At the rev-vdW-DF2 level, NiCp2 adsorbed on Ni/Si-terminated NiSi(111) precovered with 5.2 Cl per nm² (1.54 nm² cell) (remark: this method missed its lab check on clean surfaces; the layer rearranges into a higher form than its reference, and a lower one may exist; the search may have missed a lower arrangement of the layer) shows an adsorption energy E_ads (negative = bound) of -1.24 eV and a ΔE_ads relative to the clean surface (positive = weaker adsorption) of 0.66 eV.
At the HSE06 ΔSCF on r2SCAN geometries level, the (Ge_Al + Ge_Al) complex in wurtzite AlN (space group P63mc, #186) (charge 0, atom: Ge with 4 N at 1.81 to 1.89 Å, part of the defect) (remark: such values missed their lab check) shows a Ge 2p XPS chemical shift vs. Ge on the Al site (q = +1) of -0.79 eV.
At the r²SCAN level, the (O_C + Vac_C) complex in diamond (C) (most stable geometry for each charge state) shows a relaxation volume of the defect with charge +1, electron chemical potential at the VBM of 0.9 Å³, a V_rel (q = +1, EF = CBM) of 1.8 Å³, a (dE_f/dε_∥)_min over orientations, (001) biaxial strain, tension positive, q = +1, EF = E_VBM of -95 meV/%, a (dE_f/dε_∥)_max over orientations, (001) biaxial strain, tension positive, q = +1, EF = E_VBM of -23 meV/%, a strain sensitivity of the defect formation energy under [110] uniaxial tensile stress, signed minimum over orientations (q = +1, Fermi level at VBM) of -57 meV/% and a strain coefficient of the formation energy (tension positive) for uniaxial loading along [110] with free lateral relaxation, most positive over orientations, charge +1, Fermi level at EV of 34 meV/%.
At the LC-ωPBE-D3(BJ)/SMD//B3LYP-D4 level, HO2⁻-induced Si–O scission in Si(OSiH3)(OH)2-OH (a cluster mimicking SiO2) in aqueous medium via a pathway that preserves the reagent's O–O bond (plus 3 explicit H2O, etchant conc. 1 M, proceeding associatively) (remark: this method missed its lab check) shows a Gibbs free energy barrier at 25 °C (largest rise from the reactants or any preceding minimum) of 77.0 kJ mol⁻¹ and a log10 of the per-bond transition state theory rate in s⁻¹ at 25 °C in 1 M etchant of -0.7.
At the RPBE//rev-vdW-DF2 level, the reaction Ru(CH2CHCHCH2)(CO)3* → Ru(CH2CHCHCH2)(CO)2* + CO* on Ru(0001) precovered with 7.5 NH per nm² (1.59 nm² cell) (remark: the layer has a lower arrangement that the search missed; it binds differently on the clean surface) shows a change in transition-state energy from the clean surface, with both energies relative to the gas of 1.17 eV.
According to HSE06 on r2SCAN geometries, an O atom (bonded to 2 In and 1 Ga at 1.86 to 2.06 Å) in amorphous In-Ga oxide (In:Ga = 2:1) (defect-free, quenched sample 3) (remark: such values missed their lab check; a learned potential made the glass) has a NQCC C_Q for ¹⁷O of 5.13 MHz.
At the RPBE on r2SCAN+rVV10 geometries level, a polar Pca2_1 ZrO2(111) slab between the (0001) faces of two ruthenium electrodes shorted together (6 cation planes thick, hcp Ru strained to fit the film, abrupt single-domain model, polarization counted from cubic fluorite, with 1/2 O removed and 1/2 F added for each outermost cation at its top interface, polarized toward the top interface) (remark: not checked against measurements; includes any change in the interface's reconstruction) shows an energy change from the stoichiometric interface (relative to O2 and F2 at 0 K, uncorrected) of -0.15 eV per O replaced.
At the r²SCAN level, Cl migration by the interstitial mechanism in Ta2AlC (space group P63/mmc) (at the highest saddle for diffusion in three dimensions, Cl next to 3 Ta, host C displaced off the lattice sites) shows a QTAIM atomic charge q(Cl) of -1.06 e and a volume of the Cl atom's Bader basin of 15.7 Å³.